SCAN+rVV10 run on Nb2CrFe2Ru in C2/m, #12 (remark: doubtful: it includes the strain energy of another functional's geometry) finished: energy of mixing from Nb2CrFe3 and Nb2CrRu3 in the R-3m structure = -73.23 meV/atom